Calculated properties

r²SCAN+rVV10 predicts that Bi substituting for Mn in MnCl2Br2 in P-1 (1 in 6) has a unit cell dimension a of 6.208 Å, a b-axis lattice constant of 6.723 Å, a cell parameter along the c axis of 7.110 Å, a doped-site bond distance d_avg, averaged over the 6 nearest neighbours of 2.780 Å and a ΔV/V (per-atom volumes) of 5.427 %. r2SCAN predicts that Ga3AlAs2Sb2 in No. 35 has a unit cell dimension a of 8.356 Å, a b-axis lattice constant of 8.361 Å and a cell parameter along the c axis of 5.911 Å. r2SCAN predicts that the P_C defect (site 2 of 4) in Hf5Ti2C7 in No. 2 (site fraction 1/14) has a unit cell dimension a of 3.259 Å, a b-axis lattice constant of 7.295 Å, a cell parameter along the c axis of 7.984 Å, a doped-site bond distance d_avg, averaged over the 6 nearest neighbours of 2.444 Å and a ΔV/V (per-atom volumes) of 3.262 %. r2SCAN gives the Hf_V defect (next to 8 V) in V8Rh in No. 139 (site fraction 1/24) a unit cell dimension a of 8.988 Å, a cell parameter along the c axis of 3.009 Å, a doped-site bond distance d_avg, averaged over the 8 nearest neighbours of 2.708 Å and a ΔV/V (per-atom volumes) of 2.267 %.